At the rSCAN level, RbMg4Sb3 (P4/mmm) (at 2 GPa) shows a volume of 29.2 Å³/atom.
According to DFT-HSE06, AcSCl (#216) (+1% biaxial strain in the (111) plane, other dimensions held) has a calculated smallest direct gap of 4.808 eV, an energy relative to the unstrained cell of 2.151 meV/atom and a mean in-plane stress, positive in tension of 1.229 GPa.
At the LAK level, Co2HfSi2 (#139) (+2% biaxial strain in the (110) plane) shows a density of states within about 0.2 eV of the Fermi level of 0.396 states/eV per atom.
At the DFT-PBEsol level, Sr4O3F2 (#12) shows a bulk modulus of 67 GPa.
According to DFT-r2SCAN, PbMg4SeTe4 (#139) (at 6 GPa) has a volume of 24.5 Å³/atom.
At the PET-MAD-S 1.6+D3(BJ) (machine-learned potential) level, BeZn3SeTe2S (#25) shows a bulk modulus of 61 GPa.
At the DFT-PBEsol level, BaPd2Sb (#166) shows a density of states within about 0.2 eV of the Fermi level of 0.507 states/eV per atom, a mean Fermi velocity of 5.365 10⁵ m/s, a shear modulus (Hill average) of 24.39 GPa, a Young's modulus (Hill average) of 64.73 GPa, an elastic constant C11 of 131.4 GPa and an elastic constant C12 of 59.08 GPa.
At the DFT-r2SCAN level, MgLi2SnSe4 (I-4) shows a hole mass (harmonic mean over directions) of 0.601 m_e and a highest zone-centre vibration of the computed cell of 340.3 cm⁻¹.
According to TM, GdSnO (#12) has a net moment of 0.00 μB/atom.
According to HSEsol, CsMgAgSe2 (#67) has a calculated band gap of 2.97 eV.
According to DFT (LDA), Li3TaS3Te (R3m) has an elastic constant C13 of 8.84 GPa, an elastic constant C33 of 12.34 GPa, an elastic constant C44 of 9.48 GPa, a Poisson's ratio (Hill average) of 0.305, a longitudinal speed of sound in a polycrystal of 2.301 km/s and a transverse speed of sound in a polycrystal of 1.219 km/s.
At the SevenNet-0 (machine-learned potential) level, scheelite-type YVO4 shows a lowest optical phonon at the zone centre (negative if imaginary) of 132.7 cm⁻¹.
At the DFT-HSE06 level, CoZnSn2O6 (#146) shows a net moment of 0.30 μB/atom.
According to DFT-PBEsol, ScAl2CNO (#166) (-1.5% uniaxial strain along [11-20]) has a lowest optical phonon at the zone centre (negative if imaginary) of 109.5 cm⁻¹.
According to DFT-PBEsol, TiOsIrIn (#216) has a bulk modulus of 241 GPa.
At the r2SCAN+D3(BJ) level, CaSc2O4 (#227) shows a mean electronic relative permittivity of 3.785, a long-wavelength refractive index (mean over directions) of 1.946 and a birefringence (extraordinary less ordinary index) of 0.000.